An yttrium–niobium defect pair (Y<sub>Zr</sub>–Nb<sub>Zr</sub>) in monoclinic ZrO<sub>2</sub> (space group P2<sub>1</sub>/c) (charge -1, spin 1/2, about C1 symmetry, nucleus: Nb with 7 O at 2.01 to 2.28 Å, part of the defect and with the most spin) was studied in PBEsol on HSE06 geometries (remark: transition-metal guests' couplings missed their lab check; the orbital term is left out, and may be large), where its anisotropic hyperfine constant b of ⁹³Nb (A∥ = a + 2b) equals 76.1 MHz.
Silicon-site niobium (Nb<sub>Si</sub>) in 4H-SiC (4H polytype, charge 0, spin 1/2, on the quasi-cubic site of Si, about C1 symmetry, nucleus: Nb with 4 C at 2.02 to 2.12 Å, part of the defect and with the most spin) was studied in DD-PBE0 on HSE06 geometries (remark: transition-metal guests' couplings missed their lab check; not fully relaxed; the orbital term is left out, and may be large), where its anisotropic hyperfine constant b of ⁹³Nb (A∥ = a + 2b) equals -71.3 MHz.
Within r²SCAN on HSE06 geometries, a niobium–magnesium defect pair (Nb<sub>Hf</sub>–Mg<sub>Hf</sub>) in monoclinic HfO<sub>2</sub> (charge -2, spin 1/2, about C1 symmetry, nucleus: Nb with 7 O at 1.92 to 2.31 Å, part of the defect and with the most spin) (remark: transition-metal guests' couplings missed their lab check; the orbital term is left out, and may be large; in a test radical the isotropic part was over 25% off the all-electron value) is found to have an anisotropic hyperfine constant b of ⁹³Nb (A∥ = a + 2b) of 102 MHz.